crystal  symmetry  system  method  result
BaSrTi2O6  I4mm  +1.5% shear strain between [001] and [100]  DFT (PBE)  me* 0.78 mₑ
trigonal GaAlNP  P3m1  uniaxial strain ∥ [11-20]: -3%, transverse dimensions constant  MACE-MPA-0+D3(BJ) (machine-learned potential)  strain energy per atom 6.300 meV/atom; uniaxial stress (+ tensile, − compressive) -4.468 GPa